First-principles data

r²SCAN on HSE06 geometries predicts that C_O-Sr_Hf in hafnium zirconate (Pc) (polar orthorhombic phase, Hf and Zr in alternate (001) planes, charge -1, spin 1/2, on the O site with 2 Hf and 1 Zr at a mean 2.11 Å, about C1 symmetry, nucleus: O with 2 Hf at 2.13 to 2.28 Å and 2 Zr at 2.18 to 2.20 Å, 2.62 Å from the atom with the most spin) (remark: in a test radical the isotropic part was over 25% off the all-electron value) has an isotropic ¹⁷O hyperfine constant A_iso of -15.9 MHz and an axial component of the ¹⁷O hyperfine tensor, (A∥ − A_iso)/2 of -4.68 MHz.
PBEsol on HSE06 geometries gives Be_Ga-Sn_Ga in beta-gallium sesquioxide (C2/m) (charge +1, spin 1/2, on the Ga site with 4 O at a mean 1.84 Å and the Ga site with 6 O at a mean 2.00 Å, about Cs symmetry, nucleus: O with 1 Be at 1.95 Å and 2 Ga at 2.10 Å, with the most spin) an isotropic ¹⁷O hyperfine constant A_iso of -26.7 MHz, an axial component of the ¹⁷O hyperfine tensor, (A∥ − A_iso)/2 of -95.8 MHz, a ¹⁷O nuclear quadrupole coupling e²Qq/h of -8.74 MHz and an atomic spin population (Voronoi partitioning) of 0.665 electrons.
DD-PBE0 on HSE06 geometries gives Mg on Al's site next to Mg on Al's site in θ-Al2O3 (C2/m) (charge 0, spin 1, on the Al site with 6 O at a mean 1.93 Å and the Al site with 6 O at a mean 1.93 Å, about Ci symmetry, nucleus: O with 2 Al at 1.75 to 1.92 Å and 2 Mg at 2.01 to 2.06 Å, 2.83 Å from the atom with the most spin, mean of 2 alike) an isotropic ¹⁷O hyperfine constant A_iso of -1.56 MHz, an axial component of the ¹⁷O hyperfine tensor, (A∥ − A_iso)/2 of -2.14 MHz, a ¹⁷O nuclear quadrupole coupling e²Qq/h of -2.02 MHz and an atomic spin population (Voronoi partitioning) of 0.021 electrons.
r²SCAN on HSE06 geometries gives Si_Hf-Sn_Hf in baddeleyite-type hafnium(IV) oxide (charge +1, spin 1/2, about C1 symmetry, nucleus: O with 1 Si at 1.67 Å and 2 Hf at 2.21 to 2.76 Å, 2.14 Å from the atom with the most spin) (remark: in a test radical the isotropic part was over 25% off the all-electron value) an isotropic ¹⁷O hyperfine constant A_iso of -77.1 MHz and an axial component of the ¹⁷O hyperfine tensor, (A∥ − A_iso)/2 of -56.0 MHz.
r²SCAN on HSE06 geometries gives Si_Hf-Y_Hf in hafnon (hafnium(IV) silicate) (charge 0, spin 1/2, about Cs symmetry, nucleus: O with 1 Si at 1.70 Å and 1 Y at 2.50 Å, with the most spin) (remark: a lower, rearranged state exists; in a test radical the isotropic part was over 25% off the all-electron value) an isotropic ¹⁷O hyperfine constant A_iso of -87.2 MHz and an axial component of the ¹⁷O hyperfine tensor, (A∥ − A_iso)/2 of -114 MHz.
r²SCAN on HSE06 geometries predicts that Hf_Ge-Si_Ge in alpha-quartz germanium(IV) oxide (P3121) (charge +1, spin 1/2, about C1 symmetry, nucleus: O with 1 Si at 1.60 Å and 1 Ge at 1.76 Å, 2.53 Å from the atom with the most spin) (remark: HSE06, which gave the structure, may spread the hole too far; in a test radical the isotropic part was over 25% off the all-electron value) has an isotropic ¹⁷O hyperfine constant A_iso of -13.3 MHz and an axial component of the ¹⁷O hyperfine tensor, (A∥ − A_iso)/2 of -23.1 MHz.
r²SCAN on HSE06 geometries gives the Nb_Mg defect in periclase (magnesium monoxide) (charge +1, spin 1, about D4h symmetry, nucleus: O with 6 Mg at 2.08 to 2.11 Å, 4.7 Å from the atom with the most spin, mean of 8 alike) (remark: in a test radical the isotropic part was over 25% off the all-electron value) an isotropic ¹⁷O hyperfine constant A_iso of -0.52 MHz and an axial component of the ¹⁷O hyperfine tensor, (A∥ − A_iso)/2 of -0.16 MHz.
PBEsol on HSE06 geometries predicts that Ti_Zr-O_i in monoclinic zirconium(IV) oxide (P21/c) (charge -1, spin 1/2, about C1 symmetry, nucleus: O with 2 O at 2.04 to 2.34 Å and 3 Zr at 2.13 to 2.32 Å, part of the defect and with the most spin) (remark: this charge is never the stable one) has an isotropic ¹⁷O hyperfine constant A_iso of -37.8 MHz, an axial component of the ¹⁷O hyperfine tensor, (A∥ − A_iso)/2 of -82.2 MHz, a ¹⁷O nuclear quadrupole coupling e²Qq/h of -6.88 MHz and an atomic spin population (Voronoi partitioning) of 0.522 electrons.
PBEsol on HSE06 geometries gives Cu on Zn's site next to S on O's site in wurtzite ZnO (P63mc) (charge +1, spin 1, about Cs symmetry, nucleus: O with 1 Cu at 1.90 Å and 3 Zn at 2.02 to 2.03 Å, 1.9 Å from the atom with the most spin) (remark: another electronic state than HSE06's) an isotropic ¹⁷O hyperfine constant A_iso of -15.3 MHz, an axial component of the ¹⁷O hyperfine tensor, (A∥ − A_iso)/2 of -13.7 MHz, a ¹⁷O nuclear quadrupole coupling e²Qq/h of -3.06 MHz and an atomic spin population (Voronoi partitioning) of 0.193 electrons.
PBEsol on HSE06 geometries predicts that the Cr_La defect in hexagonal lanthanum sesquioxide (charge -2, spin 5/2, about C1 symmetry, nucleus: O with 4 La at 2.33 to 2.65 Å, 2.89 Å from the atom with the most spin) (remark: this charge is never the stable one; the ground state is unsure) has an isotropic ¹⁷O hyperfine constant A_iso of -3.94 MHz, an axial component of the ¹⁷O hyperfine tensor, (A∥ − A_iso)/2 of -1.10 MHz, a ¹⁷O nuclear quadrupole coupling e²Qq/h of -1.84 MHz and an atomic spin population (Voronoi partitioning) of 0.069 electrons.